MgCu2-type YNi2(100) on top of cubic SrO(100); r2SCAN+rVV10 with HSE06 band edges (remark: this method failed a lab check: a barrier's change between two metals on one substrate); Ec − EF at the interface: 0.888 eV; EF − Ev at the interface: 3.89 eV
hexagonal Pt2B(0001) on top of t-ZrO2(001); r2SCAN+rVV10 with HSE06 band edges (remark: this method failed a lab check: a barrier's change between two metals on one substrate); Ec − EF at the interface: 1.44 eV; EF − Ev at the interface: 4.25 eV
face-centered cubic Al(111) on top of hexagonal Si3N4(0001); r2SCAN+rVV10 with HSE06 band edges (remark: this method failed a lab check: a barrier's change between two metals on one substrate); Ec − EF at the interface: 3.79 eV; EF − Ev at the interface: 2.00 eV
tetragonal Y2BiO2(001) on top of tetragonal WO3(001); r2SCAN+rVV10 with HSE06 band edges (remark: this method failed a lab check: a barrier's change between two metals on one substrate); Ec − EF at the interface: -1.07 eV; EF − Ev at the interface: 2.73 eV
Fm-3m Pt(100) on P63mc InN(10-10), fit 3; r2SCAN+rVV10 with HSE06 band edges (remark: this method failed a lab check: a barrier's change between two metals on one substrate); Ec − EF at the interface: -0.457 eV; EF − Ev at the interface: 1.14 eV
Fm-3m Cu(110) on R3c BaB2O4(11-20); r2SCAN+rVV10 with HSE06 band edges (remark: this method failed a lab check: a barrier's change between two metals on one substrate); Ec − EF at the interface: 2.33 eV; EF − Ev at the interface: 4.39 eV
monoclinic MoO2(100) on top of rhombohedral CaPtF6(01-12); r2SCAN+rVV10 with HSE06 band edges (remark: this method failed a lab check: a barrier's change between two metals on one substrate); Ec − EF at the interface: 1.54 eV; EF − Ev at the interface: 3.10 eV
orthorhombic TiGe2(010) on top of rhombohedral Ba3As2O8(0001); r2SCAN+rVV10 with HSE06 band edges (remark: this method failed a lab check: a barrier's change between two metals on one substrate); Ec − EF at the interface: 4.15 eV; EF − Ev at the interface: 2.12 eV
cubic Co2MnSi(110) on top of cubic BaO(100); r2SCAN+rVV10 with HSE06 band edges (remark: this method failed a lab check: a barrier's change between two metals on one substrate); Ec − EF at the interface: 1.09 eV; EF − Ev at the interface: 2.14 eV
Pbcn FeAl3Si2(001) on Pnma SrHfO3(010); r2SCAN+rVV10 with HSE06 band edges (remark: this method failed a lab check: a barrier's change between two metals on one substrate); Ec − EF at the interface: 1.98 eV; EF − Ev at the interface: 3.77 eV
Al(111)/1L SnS2; r2SCAN+rVV10 with HSE06 band edges (remark: the sheet didn't stay whole; this method failed a lab check: a barrier's change between two contacts, against spectra); Ec − EF at the interface: 0.962 eV; EF − Ev at the interface: 1.50 eV
hexagonal Ru(0001) on top of 1:2 ordered perovskite Ba3MgNb2O9(11-20); r2SCAN+rVV10 with HSE06 band edges (remark: this method failed a lab check: a barrier's change between two metals on one substrate); Ec − EF at the interface: 0.581 eV; EF − Ev at the interface: 3.68 eV
Nb2CS2/1L WSi2N4; r2SCAN+rVV10 with HSE06 band edges (remark: this method failed a lab check: a barrier's change between two contacts, against spectra); Ec − EF at the interface: 2.34 eV; EF − Ev at the interface: 0.356 eV
interface between LaSi2 and SiGe(100); r2SCAN with HSE06 band edges; Ec − EF at the interface: 0.955 eV; EF − Ev at the interface: 0.0796 eV
orthorhombic TiSi(001) on top of tetragonal BiOF(001); r2SCAN+rVV10 with HSE06 band edges (remark: this method failed a lab check: a barrier's change between two metals on one substrate); Ec − EF at the interface: 0.262 eV; EF − Ev at the interface: 3.94 eV
face-centered cubic Al(111) on top of orthorhombic BaBr2(100), lattice match 2; r2SCAN+rVV10 with HSE06 band edges (remark: this method failed a lab check: a barrier's change between two metals on one substrate); Ec − EF at the interface: 1.81 eV; EF − Ev at the interface: 3.39 eV
cubic BaNbO3(111) on top of rhombohedral AlF3(0001), lattice match 4; r2SCAN+rVV10 with HSE06 band edges (remark: this method failed a lab check: a barrier's change between two metals on one substrate); Ec − EF at the interface: 1.94 eV; EF − Ev at the interface: 8.81 eV
Fm-3m YSb(100) on P4/nmm PrOCl(001); r2SCAN+rVV10 with HSE06 band edges (remark: this method failed a lab check: a barrier's change between two metals on one substrate; 4f levels left out); Ec − EF at the interface: 1.41 eV; EF − Ev at the interface: 4.48 eV
P21/m Ta2Se3(10-1) on Fm-3m Li2Te(111); r2SCAN+rVV10 with HSE06 band edges (remark: this method failed a lab check: a barrier's change between two metals on one substrate); Ec − EF at the interface: 2.55 eV; EF − Ev at the interface: 0.365 eV
rhombohedral PdCoO2(0001) on top of tetragonal SnO2(101); r2SCAN+rVV10 with HSE06 band edges (remark: this method failed a lab check: a barrier's change between two metals on one substrate); Ec − EF at the interface: 0.655 eV; EF − Ev at the interface: 2.20 eV
cubic Ta3Al2C(100) on top of cubic SrO(100); r2SCAN+rVV10 with HSE06 band edges (remark: this method failed a lab check: a barrier's change between two metals on one substrate); Ec − EF at the interface: 0.684 eV; EF − Ev at the interface: 4.09 eV
Fm-3m Ir(110) on I4/mmm Sr3Ti2O7(001), fit 2; r2SCAN+rVV10 with HSE06 band edges (remark: this method failed a lab check: a barrier's change between two metals on one substrate); Ec − EF at the interface: 0.474 eV; EF − Ev at the interface: 2.98 eV
interface between ZrSi2 and Si(100); r2SCAN with HSE06 band edges; Ec − EF at the interface: 0.330 eV; EF − Ev at the interface: 0.789 eV; vs lab value: ZrSi2 on Si: Schottky barrier for electrons = 0.55 eV (n-type, highest reported value), Schottky barrier for holes = 0.55 eV (p-type Si)
α-Co2Si(001) on top of t-ZrO2(101), lattice match 3; r2SCAN+rVV10 with HSE06 band edges (remark: this method failed a lab check: a barrier's change between two metals on one substrate); Ec − EF at the interface: 1.78 eV; EF − Ev at the interface: 3.91 eV